r2SCAN+rVV10 predicts that H2O adsorbed on a full inhibitor layer of acetic acid (bound by AcOH + OH* → C2H3O2* + H2O; 3.4 per nm²) on a-SiO2 with an OH site density of 4.1 sites/nm² (1.45 nm² surface unit cell) (remark: this method missed its lab check on layers' densities and losses; one patch of a glass that a learned potential made; the slab has a lower form) has a molecular ΔE_ads (negative for binding) of -0.62 eV.